Computed values

According to transition-state theory on ωB97M-V//r2SCAN+rVV10, the reaction N-H* + Si2H6 → N-SiH3* + SiH4 on amorphous Si3N4 with 4.3 NH2 and 4.3 NH per nm² (1.16 nm² cell, gas at 10 Pa) (remark: not checked against measurements; its edge-sharing tetrahedra may be unusually reactive; one patch of a glass that a learned potential made; the slab has a lower form; with estimated vibrations) has a log10 k_des (k_des in s⁻¹) for the gaseous product at 250 °C of 12.8.
According to transition-state theory on r2SCAN+rVV10, the reaction C4H11OSi* + H* → C4H12OSi at a full inhibitor layer of butylsilane (bound by SiH3(nBu) + H* → SiC4H11* + H2; 2.7 per nm²) on amorphous Al₂O₃ surface bearing 7.2 OH groups per nm² (surface cell area 1.11 nm²) (remark: this method missed its lab check on layers' densities and losses; one patch of a glass that a learned potential made; the reference surface relaxed to a lower form; the slab has a lower form) has a log10 k_des (k_des in s⁻¹) for the gaseous product at 250 °C of 6.6.
At the transition-state theory on optB88-vdW//r2SCAN+rVV10 level, the reaction O-H* + TiI4 → O-TiI3* + HI on methylated amorphous SiO₂ as a model for SiOCH, with 2.8 Si–CH₃ nm⁻² and 1.4 OH nm⁻² (A = 1.45 nm², P = 10 Pa) (remark: not checked against measurements; one patch of a glass that a learned potential made; the slab may have a lower form) shows a log10 k_des (k_des in s⁻¹) for the gaseous product at 250 °C of 12.5.
According to transition-state theory on r2SCAN+rVV10, the reaction O-H* + HfCl4 → O-HfCl3* + HCl at a full inhibitor layer of trimethoxy(phenyl)silane (bound by SiPh(OMe)3 + H* → SiC8H11O2* + CH4O; 2.5 per nm²), less one molecule per cell, on amorphous HfO₂ surface bearing 6.7 OH groups per nm² (A = 1.19 nm², P = 10 Pa) (remark: not checked against measurements; one patch of a glass that a learned potential made; the reference layer relaxed to a lower form; with estimated vibrations) has a log10 k_des (k_des in s⁻¹) for the gaseous product at 250 °C of 10.5 and a log10 of the reactive sticking coefficient at 250 °C of 0.0.
According to transition-state theory on optB88-vdW//r2SCAN+rVV10, the reaction Si-H* + HfCpCl3 → Si-Cl* + HfH(C5H5)Cl2 (HfCpCl3 = trichloro(cyclopentadienyl)hafnium) on H-terminated Si(100)-(2×1), one H per surface dimer atom (A = 1.18 nm², P = 10 Pa) (remark: not checked against measurements) has a log10 k_des (k_des in s⁻¹) for the gaseous product at 250 °C of 12.5.